At the r2SCAN+rVV10 level, the reaction P-O + HCl → P-Cl + H-O of one molecule with one P-O bond in phosphosilicate glass (PSG) with P:Si = 1:8 (Si32P4O74 model) (before gas exposure, at one 1.6 Å bond chosen for a low TS, where the attacked P is 4-fold coordinated by O and the leaving O is 2-fold coordinated by P with a bond angle of 133°) (remark: the glass is a bond-switching model) shows a net Bader charge of the phosphorus atom under attack of 3.76 e and a leaving O Bader charge of -1.57 e.

At the r2SCAN+rVV10 level, the reaction P=O + HF → P(F)-OH of one molecule with one P=O bond in B- and P-doped silica glass with B:P:Si = 3:2:14 (simulated as Si28B6P4O75) (at one 1.46 Å bond picked for a low transition state and for a low product, with the attacked P bonded to 4 O, and the double bond's O to 1 P, with the molecule beside it, before it reacts) (remark: the glass is a bond-switching model) shows a net Bader charge of the phosphorus atom under attack of 3.75 e, a Bader net atomic charge q(O) of the double-bond oxygen of -1.47 e, a Bader charge q of the F from the incoming molecule of -0.82 e and a q_Bader(transferred H) of 0.76 e.